DFT (PBEsol) gives the (10-11) surface of As3P (R-3m) (16.2 Å film) a surface energy σ of 0.4 J m⁻².
PET-OMat-S (machine-learned potential) gives the (10-11) surface plane of tin triphosphide (No. 166) (16.3 Å thick layer) a surface energy σ of 0.3 J m⁻².
SevenNet-l3i5 (machine-learned potential) gives the (11-20) surface plane of CdInAlO4 (No. 160) (6.6 Å thick layer) a surface energy σ of 0.8 J m⁻².
DFT (PBE) gives the (001) surface of reidite (ZrSiO4) (I41/a) (10.6 Å film) a surface energy σ of 0.8 J m⁻².
MACE-MPA-0 (machine-learned potential) gives the (100) surface plane of ZrSnTe (No. 129) (6.2 Å thick layer) a surface energy σ of 0.9 J m⁻².
DFT (PBEsol) predicts that the (11-20) surface plane of nickeline (nickel arsenide) (No. 194) (7.2 Å thick layer) has a surface energy σ of 1.2 J m⁻².
r2SCAN meta-GGA predicts that the (100) surface plane of TiTaAl4 (No. 10) (6.0 Å thick layer) (remark: doubtful: it includes the strain energy of another functional's geometry) has a surface energy σ of 1.9 J m⁻².
DFT (PBEsol) predicts that the (0001) surface of In2S3 (R-3c) (11.9 Å film) (remark: doubtful: it includes the strain energy of another functional's geometry) has a surface energy σ of 0.2 J m⁻².